Computed values

According to vdW-DF2, orthorhombic calcium trisulfide (CaS3) in #41 has a V/N of 23.9 Å3/atom. At the PET-OMat-S (machine-learned potential) level, Na2RuClBr5 in I4mm shows a V/N of 34.8 Å3/atom. At the DFT-PBEsol level, orthorhombic TiW2NbSi4 in #25 shows a V/N of 14.7 Å3/atom. At the DFT-HSE06 level, trigonal MgIr2Sn2 in #164 (-0.75% biaxial strain in the (11-20) plane) shows a V/N of 18.5 Å3/atom. At the DFT-PBEsol level, Rb2Ag2TiSe4 in C222 shows a V/N of 27.8 Å3/atom. At the r²SCAN+SOC level, tetragonal Cs4TlICl4 in #87 shows a V/N of 43.5 Å3/atom. According to DFT (LDA), rhombohedral MgSnTe2 in #166 (at 1.5 GPa) has a V/N of 27.6 Å3/atom. According to rVV10, monoclinic SnPt2S2Te4 in #12 has a V/N of 25.7 Å3/atom. At the DFT-HSE06 level, cubic NiAg7 in #225 shows a V/N of 16.8 Å3/atom. According to DFT-r2SCAN, MgTiCuZn in F-43m has a V/N of 15.1 Å3/atom. According to DFT-r2SCAN, ScAlN2 in P-4m2 (at 8 GPa) has a V/N of 11.9 Å3/atom. According to PET-OMat-S (machine-learned potential), NiCo3 in Pm-3m has a V/N of 10.8 Å3/atom.